First-principles data

BeHg6Te7 (R3, #146), substitutional zinc on the mercury site (site 1 of 2), on 1 of 12 sublattice sites / HSE06 (remark: doubtful: it includes the strain energy of another functional's geometry) / ΔE_sub: -0.63 eV
MgHfTiAg (Cmm2, #35) / HISS+SOC / electronic density of states near the Fermi level (within about 0.4 eV): 0.343 states/eV per atom
SrAu2Ag2 (I4/mmm, #139), substitutional copper on the silver site, on 1 of 10 sublattice sites / r²SCAN / lattice parameter a: 4.180 Å / lattice parameter c: 12.81 Å / average bond length at the dopant site (8 nearest neighbors): 2.791 Å / volume change per atom: -1.218 %
Zn4CuNiSe8 (F-43m, #216) / r²SCAN / density: 5.916 g/cc / nearest-neighbor distance averaged over all atoms: 2.382 Å / lattice parameter a: 10.45 Å / mean interatomic distance between zinc and its 4 nearest neighbouring atoms: 2.572 Å / mean interatomic distance between copper and its 4 nearest neighbouring atoms: 2.334 Å
Cd3ZnSe4 (Amm2, #38), substitutional antimony on the cadmium site (site 2 of 2), on 1 of 12 sublattice sites / HSE06 / calculated largest spacing between adjacent energy levels near the Fermi level: 1.526 eV / calculated energy gap between occupied and unoccupied states: 0.000 eV
RbMgIrCl6(11-20) (P312, #149), 12.5 Å thick / LDA / E_vac − E_CBM: 5.48 eV
Mg2STe (I-42d, #122) / r²SCAN / bulk modulus B: 48 GPa
Lu2NiGa (P4/mmm, #123) / PBEsol / V/N: 18.9 A^3/atom
Sr2Bi2O5 (Pnma, #62) / PBEsol / enthalpy of formation: -2.01 eV/atom
Sc5BiSe4 (Immm) / LDA / electronic density of states near the Fermi level (within about 0.4 eV): 0.604 states/eV per atom
Ca6Ir6Al2Ga (Immm, #71) / PBEsol / electronic density of states near the Fermi level (within about 0.4 eV): 0.482 states/eV per atom / energy relative to the composition-weighted average of Ca2Ir2Ga and Ca2Ir2Al in their Immm forms: -0.125 meV/atom
stannite Cu2ZnGeS4 (I-42m, #121), substitutional boron on the germanium site, on 1 of 4 sublattice sites / WC (remark: doubtful: it includes the strain energy of another functional's geometry) / ΔE_sub: 0.06 eV
Rh7Pt2 (P-31m), (0001) surface, 19.8 Å film / PBEsol / surface energy per unit area: 2.56 J m-2
TaFe(110) (Pm-3m, #221), 8.6 Å thick / HISS / net magnetization: 0.44 μB per atom
BaGe7P12 (R-3, #148) / PET-OMat-S (machine-learned potential) / enthalpy of formation: -0.17 eV/atom
Cr2FeGaN (P4/mmm, #123) / r²SCAN (remark: doubtful: the cell may not be fully relaxed) / lattice parameter c: 3.880 Å
Rb(001) (I4/mmm, #139), 10.7 Å thick / PBEsol / surface energy per unit area: 0.11 J m-2
AlIn4P2Sb3 (Cm) / r²SCAN / energy relative to the composition-weighted average of In5P2Sb3 and Al5P2Sb3 in their Imm2 forms: 12.87 meV/atom
Sc2AlSi2 (P4/mbm, #127) / r²SCAN / second-order elastic constant C33: 178.2 GPa / second-order elastic constant C44: 102.2 GPa / isotropic Poisson ratio (VRH): 0.203 / isotropic aggregate V_P: 8.034 km/s / S-wave velocity of the polycrystalline material: 4.903 km/s / θ_D from the mean sound velocity: 622.5 K
Ra2TeF2 (I4/mmm, #139), substitutional antimony on the tellurium site, on 1 of 5 sublattice sites / PBEsol (remark: doubtful: the cell's symmetry or starting geometry may have kept it from a lower structure) / ΔE_sub: 2.41 eV
Sc2SnO2 (I4/mmm), (100) surface, 3.6 Å film / rVV10 / electron work function: 4.60 eV
CoPtNiAl (R3m), (11-20) surface, 4.0 Å film / PBEsol+DMFT / largest screened d-shell local moment in the paramagnetic phase: 1.264 μB / largest instantaneous d-shell magnetic moment: 1.725 μB / QP mass enhancement: 3.337
In5N2PAs2 (R3m, #160) / PET-OMAD-S (machine-learned potential) / Voigt–Reuss–Hill shear modulus: 28.04 GPa / Hill Young's modulus E_H: 74.49 GPa / second-order elastic constant C11: 108.4 GPa / second-order elastic constant C12: 52.16 GPa / second-order elastic constant C13: 46.71 GPa / second-order elastic constant C33: 146.8 GPa
C15 TaCr2, substitutional cadmium on the chromium site, on 1 of 16 sublattice sites / AM05 / electronic density of states near the Fermi level (within about 0.4 eV): 0.919 states/eV per atom
Ag9Cu9Al17In (R3m, #160) / r²SCAN / electronic density of states near the Fermi level (within about 0.4 eV): 0.280 states/eV per atom
VSnPtS6 (Cm), neutral V interstitial, 27-atom cell, from the pure elements / PET-OMat-S (machine-learned potential) (remark: doubtful: it includes the strain energy of another functional's geometry) / E_form: -1.41 eV
Ca2Ta2O7 (C2/m), Mo substituting for Ta, 1 in 6 / M08-HX (remark: doubtful) / calculated largest spacing between adjacent energy levels near the Fermi level: 5.781 eV
Ta6Mo (I4/mmm), Sn substituting for Ta (site 2 of 3), 1 in 30 / r²SCAN / electronic density of states near the Fermi level (within about 0.4 eV): 1.003 states/eV per atom
ZrCoSi3 (Cmmm, #65), neutral silicon vacancy (site 3 of 3), supercell size: 50 atoms, reference: pure elements / SevenNet-l3i5 (machine-learned potential) / E_form: 1.25 eV
Co6GaAl5 (Cmmm, #65) / r²SCAN / electronic density of states near the Fermi level (within about 0.4 eV): 0.472 states/eV per atom
GaGe2Bi(110) (I-42d, #122), 10.6 Å thick / WC / electronic density of states near the Fermi level (within about 0.2 eV): 0.213 states/eV per atom
ZrAgZn2 (P4/mmm, #123) / r²SCAN / electronic density of states near the Fermi level (within about 0.4 eV): 0.523 states/eV per atom